Calculated properties

Compound & Symmetry & System & Functional & Result & expt. \\
\hline
La6FeCoSn2 & I4mm & -2% uniaxial strain along [100] & DFT-PBEsol & atomic volume 27.7 Å³ per atom & - \\
VPtHfS₆ & P312 & - & HSE06+D3(BJ) & computed VBM–CBM gap 0.00 eV & - \\
Sn₃Rh₂RuU₃ & P6̄ & +1.5% biaxial strain in (0001), no Poisson relaxation & DFT-PBEsol & mean nearest-neighbour (NN) spacing 2.809 Å; shortest bond length from U to its first coordination sphere 2.935 Å; distance from uranium to the furthest atom in its first coordination sphere 3.351 Å & - \\
MnPd & P4/mmm & +0.75% uniaxial strain along [001] & optB86b-vdW & near-Fermi-level density of states (DOS, window half-width ≈ 0.4 eV) 0.545 states/eV per atom; maximum local spin moment 3.648 Bohr magnetons; strain energy per atom 0.248 meV per atom; uniaxial stress σ (positive in tension) 0.835 GPa & unstrained MnPd (CuAuI type, P4/mmm): ordered moment = 4.4 μB (for Mn, 298 K, neutron diffraction) \\